dried a-SiO2 with strained, exposed Si atoms and 1.4 free OH groups per nm², Cl atom (bonded to Si of the surface) of reacted AlCl3 (split into AlCl2 (on O) and Cl (on Si)), coverage 0.69 per nm² / PBEsol ΔSCF on r2SCAN+rVV10 geometries (remark: its lab check passed, but had no case like this; one small patch, and a learned potential made the glass; the surface is metastable, as it has a lower form; other products may be lower) / EB(Cl 2p3/2) (adsorbate-free surface E_vac = 0, calibrated to one experimental line): 205.75 eV
bare Ru(0001), Cl atom (bonded to 3 Ru of the surface; one of 3 alike) of the adsorbed product of the step MoCl3* → MoCl2* + Cl* (earlier: MoCl5 dissociates at its bond to Cl, then the fragment gives Cl to the face), coverage 0.99 per nm² / r2SCAN ΔSCF on r2SCAN+rVV10 geometries (remark: its lab check passed, but had no case like this; the product may have lower forms) / Cl 2p3/2 BE (vs. EF, one-point calibration to experiment): 198.82 eV